crystal; symmetry; method; result
Li3S8VZn4; P-4; r²SCAN; net magnetic moment μ 0.00 Bohr magnetons per atom
Bi2TaTi5; P4/mmm; r²SCAN; "density ρ 9.23 g/cm3; energy relative to competing phases 67 meV per atom; atomization energy per atom 4.61 eV/atom; Fermi-level density of states 0.74 per eV per atom"